{"formula": "CoNiSi₄ (1 0 0) surface", "sg": "Pmmn", "case": "7.5 Å film", "xc": "DFT-PBEsol", "surface energy [J/m²]": 1.8}
{"formula": "rutile-type IrO₂ (1 1 0) surface", "case": "9.6 Å film", "xc": "RPBE", "remark": "doubtful: it includes the strain energy of another functional's geometry", "surface energy [J/m²]": 1.3}
{"formula": "YInN₂ (1 1 0) surface", "sg": "P4/mmm", "case": "9.5 Å film", "xc": "PET-OMat-S (machine-learned potential)", "surface energy [J/m²]": 0.8}
{"formula": "ordered Ga₀.₈Al₀.₂As (1 0 0) surface", "sg": "Imm2", "case": "6.0 Å film", "xc": "PET-MAD-S 1.6 (machine-learned potential)", "surface energy [J/m²]": 0.8}
{"formula": "PdNiSi₂ (0 1 0) surface", "sg": "Pmc2₁", "case": "11.7 Å film", "xc": "PET-MAD-S 1.6 (machine-learned potential)", "surface energy [J/m²]": 1.9}
{"formula": "Ga₂AlN₃ (0 1 0) surface", "sg": "Imm2", "case": "9.5 Å film", "xc": "PBE+D3(BJ)", "remark": "doubtful: it includes the strain energy of another functional's geometry", "surface energy [J/m²]": 2.3}
{"formula": "CdPbSeTe", "sg": "P3m1", "case": "(11-20) surface, 6.9 Å film", "xc": "optB88-vdW", "remark": "doubtful: it includes the strain energy of another functional's geometry", "surface energy [J/m²]": 0.3}
{"formula": "W₂MoSi₆ (0 0 1) surface", "sg": "C222", "case": "6.6 Å film", "xc": "DFT (r2SCAN)", "remark": "doubtful: it includes the strain energy of another functional's geometry", "surface energy [J/m²]": 2.2}
{"formula": "TaNbCN (0 1 0) surface", "sg": "Cm", "case": "7.5 Å film", "xc": "PET-MAD-S 1.6 (machine-learned potential)", "surface energy [J/m²]": 3.3}
{"formula": "O3-NaRuO₂ (112̄0) surface", "case": "4.7 Å film", "xc": "DFT-PBE", "surface energy [J/m²]": 1.2}
{"formula": "RuAl₂ (1 0 0) surface", "sg": "I4/mmm", "case": "12.5 Å film", "xc": "DFT (r2SCAN)", "surface energy [J/m²]": 2.7}
{"formula": "alpha-quartz GeO2", "sg": "P3221", "case": "(0001) surface, 9.5 Å film", "xc": "SevenNet-l3i5 (machine-learned potential)", "surface energy [J/m²]": 0.5}
{"formula": "PtNiGe2", "sg": "Pmn21", "case": "(100) surface, 5.4 Å film", "xc": "DFT-PBEsol", "surface energy [J/m²]": 1.5}
{"formula": "MnZn (1 1 0) surface", "sg": "Pm3̄m", "case": "8.3 Å film", "xc": "DFT (LDA)", "remark": "doubtful: it includes the strain energy of another functional's geometry", "surface energy [J/m²]": 2.0}
{"formula": "Ti2SiGe", "sg": "Pmn21", "case": "(100) surface, 9.2 Å film", "xc": "DFT-PBEsol", "surface energy [J/m²]": 1.9}
{"formula": "zinc-blende CuCl (1 1 0) surface", "case": "13.1 Å film", "xc": "PET-MAD-S 1.6 (machine-learned potential)", "remark": "doubtful: the cells may differ in a second way, such as a distortion that only some of them made, so their differences needn't come from the stated change", "surface energy [J/m²]": 0.0}